Compound & Case & Functional & Remark & Net Mo growth per cycle (300 °C) [atoms/nm²] & Net Si growth per cycle (300 °C) [atoms/nm²] \\
\hline
thermal ALD of MoSi2 on Mo/Si-terminated tetragonal MoSi2(110) from Mo(N(CH3)2)4, then SiH3N(CH3)2 & doses: 10 Pa for 2 s then 100 Pa for 10 s, with 5 s purges & a mean-field microkinetic model on r2SCAN+rVV10//rev-vdW-DF2 (worse than guessing on published processes) & this model missed its lab check; growth from the precursor alone may be false; the model has no sink for the precursor's carbon, so any that stays limits growth; saturation is unsure, as dense layers rebuild the surface; unlimited, CVD-like growth from an endless supply of gas, with solid C favoured; the precursor alone deposits more if its residues can form a compound; not yet steady & 0.24 & 0.48 \\